Task: estimate the LAK on r2SCAN geometries result for orthorhombic Pmc2₁ MgZnO2 with Ce at 1.3×10²¹ cm⁻³ on 6.25% of Zn sites (periodically doped ordered alloy, neutral impurities, r2SCAN cell parameters from before doping, excluding SOC) (remark: the same calculation in HSE06 missed its lab check).
Answer: Drude optical mass parallel to a for the undoped host bands rigidly filled with the same number of conduction electrons 0.496 m₀, rigid-band electron optical mass along [010] of the dopant-free host at the same carrier concentration 0.514 m₀ and c-axis electron conductivity mass of the pristine host under equivalent rigid-band n-type doping 0.505 m₀

Task: estimate the LAK on r2SCAN geometries result for MgZnO2 (Pmc21) with F on 3.12% of the O sites (1.3×10²¹ cm⁻³) (ordered alloy, periodic array of neutral dopants, site beside 2 Mg and 2 Zn, at the undoped r2SCAN lattice, site symmetry m, no spin-orbit coupling) (remark: the same calculation in HSE06 missed its lab check; another form is close in energy, and other methods may prefer it).
Answer: Drude optical mass parallel to a for the undoped host bands rigidly filled with the same number of conduction electrons 0.496 m₀, rigid-band electron optical mass along [010] of the dopant-free host at the same carrier concentration 0.514 m₀ and c-axis electron conductivity mass of the pristine host under equivalent rigid-band n-type doping 0.505 m₀